Computed values

compound & system & theory & remark & participation of the named motion in the band [%] \\
\hline
amorphous SiO2 with a surface OH density of 4.1 nm⁻² & band of the rock of CH3 bonded to C (mixed with the twist of CH2 bonded to C and Si; wag of CH2 bonded to C and Si; the higher in wavenumber of 2 such; one mode per cell) at the reacting site before the step O-H* + O-Si(nPr)Cl2* → (O)2Si(nPr)Cl* + HCl (earlier: Si(nPr)Cl3 binds at O-H and loses Cl as HCl), 1.5 nm² cell & r²SCAN+rVV10 & one small patch, and a learned potential made the glass & 32 \\